r2SCAN+rVV10 run on isolated HfO2(111) slab of 5 cation planes constructed from the rhombohedral R3 phase, indexed on a 5.1 × 5.1 × 5.1 Å cell, with 1 HF taken up on each face per 44 Å² cell, faces named by its polarization as cut (remark: not checked against measurements; the film left that phase as it relaxed, and what it became depends on the search) finished: mean cation–anion bond length in cation layer 1 (numbered from the positively polarized face) = 2.116 Å, mean cation–anion bond length in cation layer 2 (numbered from the positively polarized face) = 2.143 Å, mean cation–anion bond length in cation layer 3 (numbered from the positively polarized face) = 2.146 Å, mean cation–anion bond length in cation layer 4 (numbered from the positively polarized face) = 2.143 Å, mean cation–anion bond length in cation layer 5 (numbered from the positively polarized face) = 2.116 Å
r2SCAN+rVV10 run on vacuum-separated Hf0.5Zr0.5O2 (-111) slab containing 8 cation layers and constructed from the monoclinic structure (space group P21/c), Hf and Zr in alternate planes, with 4 × (O replaced by 2 F) on each face per 44 Å² cell (remark: not checked against measurements) finished: average bond length d_avg in cation layer 1 from the surface (mean of both sides of the slab) = 2.107 Å, average bond length d_avg in cation layer 2 from the surface (mean of both sides of the slab) = 2.133 Å, average bond length d_avg in cation layer 3 from the surface (mean of both sides of the slab) = 2.132 Å, average bond length d_avg in cation layer 4 from the surface (mean of both sides of the slab) = 2.134 Å